Simulation summary

- Ga5AlAs6 in R3, neutral As-on-Ga antisite (site 3 of 3), 48-atom cell: r²SCAN+rVV10 largest spin moment on one atom 0.000 μB
- NbWMo₂S₈ in P3m1, trigonal, neutral S monovacancy (V_S) (site 4 of 8), pure-element reservoirs, 36-atom supercell: PBE+D3(BJ) formation energy 2.84 eV
- RbTiPBr₂ in P6̄m2, hexagonal: SevenNet-l3i5 (machine-learned potential) volume 30.7 Å³ per atom
- Sc₃CuS₃TeSe in P6̄, hexagonal: MS2 (remark: doubtful: it includes the strain energy of another functional's geometry) formation energy -1.16 eV per atom
- (110)-oriented chalcopyrite CaGeN₂ surface, thickness t = 3.8 Å: DFT (PBEsol) mean distance to the nearest neighbour 1.910 Å, distance between the film's outermost nuclei 2.297 Å, shortest distance between two atoms 1.756 Å
- AlCu in R-3m: DFT (PBE) (remark: doubtful: the k-mesh, or the interpolation on it, may be too coarse) density of states within about 0.4 eV of the Fermi level 0.319 states/eV per atom
- (101̄1)-oriented corundum-type In₂O₃ surface, thickness t = 6.9 Å: DFT (PBE) ionization energy 7.84 eV; vs experiment: In2O3 (Ia-3): ionisation energy 8.15 eV
- hexagonal RbMgF3 in P63/mmc, neutral Rb vacancy (site 1 of 2), 30-atom cell: DFT (PBEsol) mean outward shift of the defect site's first shell of neighbours 0.030 Å, largest shift of a host atom 0.068 Å
- YAl2Ge2 in P-3m1, Sb substituting for Ge, 1 in 12: DFT (PBEsol) (remark: doubtful: it includes the strain energy of another functional's geometry) substitution energy 0.72 eV
- Ag₃Cu₃In₂ in Pmm2, orthorhombic: DFT (PBEsol) density of states within about 0.4 eV of the Fermi level 0.302 states/eV per atom
- Ca3S2Se in P-6m2, (11-20) surface, 4.0 Å film: HSE06@PBE ionization energy 5.90 eV
- IrAl in P3m1, trigonal, neutral Ir monovacancy (V_Ir) (site 1 of 4), (0001) biaxial strain ε = -3%, 32-atom cell, Ir-rich limit: DFT (r2SCAN) formation energy 1.27 eV